the aqueous cleavage of the Si-Si bond of SiF3-SiH3 (a cluster model of silicon) by OH⁻, 3 further explicit waters, etchant at 1 mol/L, an alternative to the lowest path found, associative path | ωB97M-V/C-PCM//B3LYP-D4 (remark: this method missed its lab check; rough, as a constrained structure stands in for a saddle) | Gibbs energy barrier at 25 °C (largest rise from the reactants or any minimum reached first) 73.4 kJ/mol
wurtzite AlN with Zn on 4.17% of the cation sites and Ta on 2.08% of the cation sites, stress-free, one quasi-random Al45Zn2TaN48 cell | PBEsol (remark: the same calculation in r2SCAN+rVV10 missed its lab check) | electromechanical coupling kt² 8.0 %
reaction (Cp)* → cyclo[CCHCHCHCH]* + H* on Si-terminated IrSi(011) (axes b < a < c) | harmonic transition-state theory on r²SCAN+rVV10//rev-vdW-DF2 (remark: the same calculation in rev-vdW-DF2 missed its lab check on barriers) | log10 of the forward rate constant in s⁻¹ (200 °C) 2.6 | log10 of the forward rate constant in s⁻¹ (300 °C) 4.5 | log10 of the forward rate constant in s⁻¹ (400 °C) 5.9 | log10 of the backward rate constant in s⁻¹ (300 °C, per site at unit coverages) 4.3
SiGe (F-43m) at a substitutional P doping level of 7.3×10²⁰ cm⁻³ (Si-site dopant fraction x = 3.12%), ordered alloy, neutral dopants in a periodic supercell, undoped r2SCAN lattice parameters, without SOC | LAK on r²SCAN geometries (remark: not checked against measurements) | Fermi level above the conduction band edge (undoped host with as many electrons in rigid bands) 0.226 eV | density of states at the Fermi level (undoped host with as many electrons in rigid bands) 5.1e+21 per eV per cm³
wurtzite Al0.83Sc0.17N with O on 6.25% of the anion sites and compensating vacancies on 2.08% of the cation sites, stress-free, one quasi-random Al39Sc8N45O3 cell, single domain | HSE06 (remark: not checked against measurements) | elastic constant C11 340 GPa | elastic constant C12 141 GPa | elastic constant C13 122 GPa | elastic constant C33 262 GPa | elastic constant C44 108 GPa
one adsorbed Ir atom at a B-type step (triangular microfacet) of Ir(111) with an alternating Ir–W step edge | transition-state theory on RPBE with r²SCAN+rVV10's prefactor (remark: the same calculation in r2SCAN+rVV10 missed its lab check on barriers; the added element's arrangement is assumed; the prefactor is assumed, and may be tenfold off) | rate per path of descending the step by exchange (25 °C) 0.0022 s⁻¹ | rate per path of descending the step by exchange (100 °C) 2.4 s⁻¹ | rate per path of descending the step by exchange (250 °C) 6900 s⁻¹ | rate per path of descending the step by exchange (400 °C) 570000 s⁻¹
amorphous Si$_{36}$N$_{22}$C$_{28}$H$_{54}$ (SiCN:H, [H] = 39 at.%), one HF molecule, site of lowest insertion energy in one supercell, nearest atom of the unperturbed glass 1.75 Å from its center, tightest contact H–N 1.49 Å, thermal motion neglected | r²SCAN+rVV10 (remark: the glass is a bond-switching model; for the intact gas, which may also react with the glass) | harmonic wavenumber of the guest with the glass held still (highest mode) 2220 cm-1 | harmonic wavenumber of the guest with the glass held still (2nd highest mode) 1150 cm-1 | harmonic wavenumber of the guest with the glass held still (3rd highest mode) 1040 cm-1 | harmonic wavenumber of the guest with the glass held still (4th highest mode) 290 cm-1 | harmonic wavenumber of the guest with the glass held still (5th highest mode) 170 cm-1 | harmonic wavenumber of the guest with the glass held still (6th highest mode) 70 cm-1
amorphous In-Ga-Zn oxide (In:Ga:Zn = 1:2:1), Zn atom (bonded to 4 O; 3.59 Å from the defect) at an O vacancy holding one H (charge +1; as H on metal; the missing O was bonded to 3 Ga; nearest metals Ga at 1.9 Å, Ga at 2.3 Å, Ga at 2.3 Å, Zn at 2.5 Å and Ga at 3.4 Å) | r2SCAN (remark: such values missed their lab check; a learned potential made the glass) | quadrupole coupling C_Q of ⁶⁷Zn 33.0 MHz | field-gradient asymmetry η 0.31
gaseous GeFBr2, name: dibromofluorogermyl radical | binary-encounter-Bethe (BEB) theory on Hartree-Fock orbitals with an ωB97M-V threshold (remark: not checked against measurements) | total electron-impact ionization cross section at 70 eV 11.1 Å² | total electron-impact ionization cross section at 100 eV 10.6 Å² | total electron-impact ionization cross section at 200 eV 8.23 Å² | total electron-impact ionization cross section at 500 eV 4.77 Å² | total electron-impact ionization cross section at 1000 eV 2.87 Å²
the gas-phase dissociative ionization e⁻ + Ir(acac)(CO)2 → Ir(CO)2⁺ + acac + 2 e⁻, acac: acetylacetonato | r²SCAN-D4//ωB97X-D3(BJ) (remark: not checked against measurements; a ground state's spin is unsure) | thermochemical threshold energy at 0 K 13.20 eV
gas-phase dissociation CH2=CMeCOOMe → CH3OC(O)CCH2 + CH3, parent molecule: methyl methacrylate | B2GP-PLYP-D3(BJ)//ωB97X-D3(BJ) (remark: not checked against measurements) | bond dissociation energy at 0 K 4.31 eV
a-InGaZnO$_4$ (cooling rate 270 K/ps), O atom (bonded to 1 In, 1 Ga and 1 Zn; 2.76 Å from the defect) at an O vacancy holding one H (charge -1; as H on metal; the missing O was bonded to 2 In and 1 Ga; nearest metals Zn at 1.5 Å, In at 1.9 Å, Zn at 2.1 Å, Zn at 2.6 Å and Ga at 3.0 Å) | r2SCAN (remark: such values missed their lab check; a learned potential made the glass; metals trap two of the electrons, and in HSE06 such forms are almost never as stable as charge +1; includes a lasting rearrangement of the glass) | quadrupole coupling C_Q of ¹⁷O 6.18 MHz | field-gradient asymmetry η 0.07
borophosphosilicate glass with three B and two P to 14 Si (modelled as Si28B6P4O75), reaction B-O + NH3 → B-NH2 + H-O of one molecule with one B-O bond, at one 1.36 Å bond picked for a low product, with the attacked B bonded to 3 O, and the leaving O to 1 B and 1 Si at an angle of 149° to the bond | rev-vdW-DF2 on r²SCAN+rVV10 geometries (remark: not checked against measurements; the glass is a bond-switching model) | energy of the molecule beside the bond before it reacts (relative to the free gas and the empty glass) -0.93 eV
interstitial O in amorphous Ga-Zn oxide (Ga:Zn = 1:2), at a site where it rests at charge 0 as a peroxide ion, with O bonded to Ga at 1.95 Å, Zn at 2.07 Å, Zn at 2.25 Å, and O bonded to Zn at 2.07 Å, Zn at 2.09 Å | HSE06 (relaxed in HSE06) (remark: a learned potential made the glass; not checked against measurements, and a related check on crystals missed; one site in one model) | transition level below conduction band (0/-1) 1.40 eV | transition level below conduction band (-1/-2) 1.63 eV | transition level above valence band (0/-2) 1.26 eV | transition level above valence band (0/-1) 1.37 eV | transition level above valence band (-1/-2) 1.15 eV
amorphous ternary oxide containing gallium and zinc in a mole ratio of 5 to 1, O atom (bonded to 2 Ga and 1 Zn; 2.88 Å from the defect) at interstitial H (charge -1; as H on metal; nearest metals Ga at 1.5 Å, Ga at 2.0 Å, Ga at 3.2 Å, Zn at 3.3 Å and Ga at 3.6 Å) | HSE06 on r²SCAN geometries (remark: such values missed their lab check; a learned potential made the glass; usually not the lowest form at this charge; includes a lasting rearrangement of the glass) | quadrupole coupling C_Q of ¹⁷O 4.53 MHz
gaseous InCl3(thf), name: trichloro(tetrahydrofuran)indium | ωB97X-D3(BJ) | shortest In-Cl distance (center to ligand) 2.309 Å | longest In-Cl distance (center to ligand) 2.326 Å | In-O distance 2.207 Å | smallest Cl-In-Cl angle 116 degrees | largest Cl-In-Cl angle 121 degrees | smallest Cl-In-O angle 94 degrees
solid Ir(C16H27)(C2H4)2 (C16H27 has SMILES Cc1c(C(C)C)c(C(C)C)[c-](C)c1C(C)C), molecular crystal, SG P21/c, 4 f.u./primitive cell, hypothetical packing modeled on the Rh analog | rev-vdW-DF2 | density 1.670 g/cm³ | lattice constant along the unique axis 16.256 Å
Al$_5$W (P6$_3$22, No. 182), Al_W–V_W defect complex | RPBE + transition-state theory with r²SCAN vibrations (remark: the same calculation in r2SCAN missed its lab check on diffusion in compounds; its lowest form is Al vacancy plus 2 × Al on W's site) | log10 of the defect's own diffusion coefficient in cm²/s at 300 °C (along c) -37.4
Al(CH$_3$)F adsorbed on RhAl(110) exposing both Al and Rh atoms | rev-vdW-DF2 (remark: this method missed its lab check) | formation energy (against Al(s), CH4(g), HF(g) and H2(g)) -2.47 eV
c-silicon, B–vacancy defect pair (B$_\text{Si}$–Va$_\text{Si}$), charge 0, spin 1/2, about Cs symmetry, nucleus: Si with 4 Si at 2.36 Å, 5.89 Å from the atom with the most spin | HSE06 (remark: the isotropic part lacks core polarization) | isotropic ²⁹Si hyperfine coupling a -11.8 MHz | axial ²⁹Si hyperfine coupling b (A∥ = a + 2b) -1.59 MHz
the gas-phase dissociative electron attachment e⁻ + MgH(NEtMe) → Mg(NEtMe)⁻ + H | CCSD(T)//ωB97X-D3(BJ) (remark: not checked against measurements) | thermochemical threshold energy at 0 K 1.83 eV
one added water molecule (whole or as two hydroxyls) in amorphous In-Ga-Zn oxide (In:Ga:Zn = 5:1:6), at a site beside a void where it rests at charge 0 as two hydroxyls, with O bonded to Zn at 2.01 Å, Zn at 2.18 Å, In at 2.21 Å, and O bonded to Ga at 2.04 Å, In at 2.35 Å, Zn at 2.38 Å, Fermi level at the conduction band minimum, against water vapour | DD-PBE0 (remark: a learned potential made the glass; not checked against measurements, and a related check on crystals missed; without dispersion; one site in one model; includes a lasting rearrangement of the glass) | formation energy (charge 0) -0.74 eV
AlN(10$\bar{1}$0) slab with a single H adsorbed on every top-layer N and a single NH$_2$ on every top-layer Al, band of the scissor of NH2 bonded to Al and Hf (one mode per cell) at the reacting site after the step N-H* + Hf(NEtMe)4 → N-Hf(NEtMe)3* + HNEtMe, supercell cross-section 0.9 nm² | r²SCAN+rVV10 (remark: noisy force constants; the product may have lower forms) | harmonic wavenumber 1579 cm-1 | harmonic wavenumber with D in place of H 1156 cm-1
gaseous InMe(OiPr)⁺, singlet, cation of: isopropoxo(methyl)indium | ωB97X-D3(BJ) | In-C distance (center to ligand) 2.075 Å | In-O distance 1.897 Å | C-In-O angle 173 degrees